Computed values

HSE06 (relaxed in HSE06) run on an O vacancy in amorphous InGaZnO4 of low density (5.24 g/cm³), 168-atom sample no. 2, Fermi level at the conduction band minimum, against ½O2 (remark: a learned potential made the glass; not checked against measurements) finished: lowest formation energy plus long-range migration barrier (charge +2) = 3.87 eV